Calculated properties

initially bare Si(111), with adatoms and rest atoms (2×2), then modified (added H: 2.6 per nm²), recoil ejection of SiH from the surface, single 8.937 eV recoil event, entire SiH fragment knocked perpendicularly away from the surface, initially held by 3 Si–Si bonds with its Si atom 2.86 Å lower than the highest atom, lateral cell area 1.54 nm², 0 K
functional: r²SCAN molecular dynamics
vertical displacement of SiH at 7.12 fs: 0.54 Å
vertical displacement of SiH at 14.88 fs: 1.06 Å
vertical displacement of SiH at 24.45 fs: 1.57 Å
vertical displacement of SiH at 36.15 fs: 2.03 Å
vertical displacement of SiH at 52.06 fs: 2.51 Å
vertical displacement of SiH at 75.76 fs: 3.02 Å

GaP, Rh_Ga, charge-state-specific ground-state geometry
functional: DD-r²SCAN
remark: the spin is unsure; not checked against measurements
relaxation volume ΔV_rel of the -1 charge state, Fermi energy at the valence band edge: -2.1 Å3
Ω_rel for q = -1 with EF at the conduction-band minimum: 0.7 Å3
change in formation energy per unit tensile biaxial strain in the (001) plane for charge state -1 with the Fermi level at the valence band maximum: 14 meV/%
strain derivative of the defect formation energy under uniaxial tension along [110], charge state -1, Fermi level at the VBM: 7 meV/%

Ru(0001) with no preadsorbed species, band of the rock of CH3 bonded to Si (the lower in wavenumber of 2 such; 3 modes per cell) at the reacting site after the step SiMe3* → SiMe2* + Me* (earlier: SiMe3(NMe2) dissociates at its bond to NMe2), 1.0 nm² surface cell
functional: rev-vdW-DF2
remark: not checked against measurements; the product may have lower forms
IR band intensity per simulation cell (electric field along the surface normal): 9.3 km/mol

the gas-phase dissociative ionization e⁻ + Sb(SiMe3)Cl2 → SbCl2 + SiMe3⁺ + 2 e⁻
functional: PBE0-D3(BJ)//ωB97X-D3(BJ)
remark: not checked against measurements
thermochemical threshold Eth(0 K): 8.76 eV

clean (-111)-oriented monoclinic ZrO2 surface, Cl atom (in Cl2P; bonded to P, and to Zr of the surface; one of 2 alike) of reacted PCl3 (split into Cl2P (on O and Zr) and Cl (on Zr)), surface concentration Γ = 0.75 nm⁻²
functional: PBEsol ΔSCF on r²SCAN+rVV10 geometries
remark: not checked against measurements; other products may be lower
EB(Cl 2p3/2) − EB(Cl 2p3/2, Cl bonded to P in PCl3 gas): -1.71 eV

Ta2N (P-31m), Zr impurity, chemical potentials bounded by the elemental phases or spontaneous vacancy formation, competing compounds not considered
functional: RPBE on r²SCAN geometries
remark: the same calculation in r2SCAN missed its lab check
activation energy for Ta-vacancy-mediated diffusion at equilibrium under Ta-rich conditions, referenced to the most stable site: 5.67 eV
equilibrium Ea for Ta-vacancy-assisted diffusion from the ground-state site, N-rich: 4.49 eV

4H-SiC (P63mc), Co on Si's site, 4H polytype, charge +1, on the Si site with 4 C at 1.89 to 1.90 Å, atom: Co with 4 C at 1.88 to 1.90 Å, part of the defect
functional: PBEsol ΔSCF on r²SCAN geometries
remark: such values missed their lab check, which had only other elements
Co 2p core-level shift with respect to the cobalt interstitial in the -1 charge state: 3.60 eV

O vacancy near the interface of monoclinic-phase ZrO2(001) on an amorphous SiO2 layer, d = 5.9 Å from interface 2 into the monoclinic ZrO2 layer, site with 3 Zr nearest neighbours
functional: HSE
remark: one site in one model; this method missed its lab check
E(+2/+1) − Ev, m-ZrO2: 3.78 eV
energy of the monoclinic ZrO2 CBM above the (+2/+1) defect transition level: 1.43 eV
defect level (+2/+1) above EV of a-SiO2: 4.38 eV
energy from the +2/+1 transition level up to the amorphous SiO2 CBM: 3.09 eV
E(+1/0) − Ev, m-ZrO2: 4.17 eV
energy of the monoclinic ZrO2 CBM above the (+1/0) defect transition level: 1.04 eV

beta-Si3N4, Hg_Si, charge +1, spin 3/2, about C1 symmetry, nucleus: Hg with 4 N at 2.04 to 2.15 Å, part of the defect, 2.13 Å from the atom with the most spin
functional: DD-PBE0 on HSE06 geometries
remark: the ground state is unsure
local spin population from Voronoi analysis: 0.132 electrons

Al(dmap)(CH3) adsorbed on Al/Ni-terminated NiAl(110) precovered with 3.2 Al(CH3) per nm², 0.94 nm² cell, dmap: 1-dimethylamino-2-propoxide
functional: rev-vdW-DF2
C–O bond distance in the adsorbate: 1.44 Å
Al–N bond distance in the adsorbate: 2.16 Å
max. C-N bond length (adsorbate): 1.49 Å

argutite (GeO2), Mn_Ge
functional: r²SCAN
remark: this charge state isn't settled
QTAIM charge of the Mn atom with the defect in the -1 charge state: 1.89 e

N vacancy near the interface of SiO2 on polar GaN surfaces, 5.9 Å from the SiO2/N-face GaN(000-1) interface (interface 2), on the GaN side
functional: HISS
remark: one site in one model; the same calculation in HSE06 missed its lab check
Fermi level position above the GaN VBM where the stable charge state changes between +1 and 0: 3.53 eV
Fermi level position above the GaN VBM where the stable charge state changes between 0 and -1: 3.60 eV

Al8SbAs7 (F-43m), Ag_i, alloy with ordered site occupancies
functional: DD-RSH-CAM
remark: a lower state may be missing; a less sure level; may be too deep; less sure for a partly filled d or f shell; this method missed its lab check
E(0/+1) - E_VBM: 1.74 eV
E_CBM - E(0/+1): 0.05 eV

SiH(CH3)3* dissociation to Si(CH3)3* + H* on O/Mo(110) with 10.7 O atoms/nm², supercell area of 1.12 nm²
functional: harmonic transition-state theory on RPBE//rev-vdW-DF2
remark: the layer has a lower arrangement that the search missed; the barrier may be too high, as the path starts above the reactants' lowest state; the saddle has no imaginary mode on a rigid slab; may be too fast, as any rise to the separated fragments isn't counted
log10 of the forward rate coefficient in s⁻¹ at 200 °C: -1.4
log10 of the forward rate coefficient in s⁻¹ at 300 °C: 0.9
log10 of the forward rate coefficient in s⁻¹ at 400 °C: 2.6

anatase TiO2 co-doped with 1 Nd and 1 Ta on Ti sites per 16 formula units, relaxed to zero stress, lowest-energy configuration sampled, SG P1, axes as in ideal anatase, a ≤ b
functional: GGA-PBEsol
remark: not checked against measurements; functionals disagree on whether it's polar; the cell is polar, so this may be a frozen ferroelectric's response; includes local shifts around the defects
P_ion (formal charges): 5.7 μC/cm2

amorphous InGaZnO4 (cooled at 3 K/ps), O atom (of those within 4 Å) whose 1s level changes most at an O vacancy (charge +2)
functional: LAK with a full core hole on r²SCAN geometries
remark: such values missed their lab check; a learned potential made the glass; some sites aren't minima in HSE06; some sites include a lasting rearrangement of the glass
mean O K-edge center-of-mass shift with respect to the defect-free structure at the same site, 3 sites bonded to 3 In: -0.11 eV
O K-edge XANES centre-of-gravity shift relative to the defect-free host at the same atom, averaged over the 3 sites coordinated by 1 In, 2 Ga and 1 Zn: 0.01 eV
O K-edge XANES centre-of-gravity shift relative to the defect-free host at the same atom, averaged over the 4 sites coordinated by 1 In, 1 Ga and 1 Zn: 0.03 eV
O K-edge XANES centre-of-gravity shift relative to the defect-free host at the same atom, averaged over the 4 sites coordinated by 1 In, 1 Ga and 2 Zn: -0.24 eV

reactant complex of the gas-phase ligand exchange Ru(EtCp)(dmpd) + AlCl3 → Ru(dmpd)Cl + Al(EtCp)Cl2, singlet; dmpd: 2,4-dimethylpentadienyl
functional: ωB97X-D3(BJ)
aluminum–carbon distance for the bond that the reaction forms: 2.85 Å
MBO of the Al–C bond that forms in the reaction: 0.05

MgO, Li_Mg-B_Mg pair, charge -1, spin 1/2, about Cs symmetry, nucleus: Mg with 6 O at 2.04 to 2.14 Å and 1 B at 2.51 Å, 2.51 Å from the atom with the most spin, mean of 2 alike
functional: DD-PBE0 on HSE06 geometries
remark: the isotropic part lacks core polarization
A_iso(²⁵Mg): -3.17 MHz
b(²⁵Mg) = (A∥ − a)/2: -0.15 MHz

reaction Zr(CH2)* → Zr* + CH2* on Al-terminated D023-ZrAl3(110)
functional: r²SCAN+rVV10//rev-vdW-DF2
remark: the same calculation in rev-vdW-DF2 missed its lab check
transition-state energy relative to the adsorbed reactant: 0.89 eV

amorphous In-Zn oxide (In:Zn = 1:3), Zn atom (bonded to 4 O and 1 H; to 4 O without the defect; 1.74 Å from the defect) at an O vacancy holding two H (charge +2; as one H on metal and a hydroxyl; the missing O was bonded to 3 In and 1 Zn; nearest metals Zn at 1.7 Å, In at 2.0 Å, In at 2.6 Å, In at 3.0 Å and In at 3.6 Å)
functional: r²SCAN
remark: not checked against measurements; a learned potential made the glass; without the cell's charged background, about 0.2 eV higher per unit of positive charge; with the core hole its sign may differ
initial-state Zn 1s core-level binding energy shift relative to the Zn average in the defect-free film: 0.49 eV
initial-state contribution to the Zn 1s binding energy shift, referenced to the same atom with no defect present: 0.29 eV

alpha-Al2O3 (R-3c), F on O's site next to Mg on Al's site, charge -1, spin 1/2, about C1 symmetry, nucleus: O with 4 Al at 1.85 to 1.98 Å, 1.87 Å from the atom with the most spin
functional: HSE
remark: this charge is never the stable one
isotropic hyperfine interaction with the oxygen-17 nucleus: -99.0 MHz
uniaxial hyperfine constant b of the oxygen-17 nucleus (A∥ = a + 2b): -5.05 MHz
¹⁷O nuclear quadrupole coupling e²Qq/h: 2.21 MHz
EFG asymmetry (Vxx − Vyy)/Vzz: 0.48
local spin population from Voronoi analysis: 0.061 electrons
s-orbital spin population in the atom's PAW sphere: 0.010 electrons

rhombohedral BaTiO3 (R3m), Li on Ti's site
functional: HSE
remark: the host's gap is unsure
E(0/+1) - E_VBM: 0.68 eV
E_CBM - E(0/+1): 3.47 eV

polar orthorhombic (Pca21) HfO2 with S on 1.56% of the anion sites, stress-free, Hf32O63S cell, uniform polarization reversal through the tetragonal structure
functional: DFT-LDA
remark: not checked against measurements; the tetragonal structure is no minimum here, so the path may pass by others
ferroelectric switching energy barrier: 93.3 meV per formula unit
energy difference between the reversed and initial states at fixed dopant positions: 0.1 meV per formula unit
Ps along c (ΔP/2): 58.8 μC/cm2

hydroxylated m-HfO2(-111) surface with 2.3 nm⁻² terminal and 2.3 nm⁻² bridging OH, reaction O-H* + SiH2(NHtBu)2 → O-SiH2(NHtBu)* + tBuNH2 (first ligand exchange), cell area 1.31 nm²
functional: rev-vdW-DF2//r²SCAN+rVV10
remark: not checked against measurements; a more strongly bound state lies off this path; the gas binds more strongly elsewhere, from where a barrier would be higher
binding energy of the reactant to the surface (negative if bound): -1.15 eV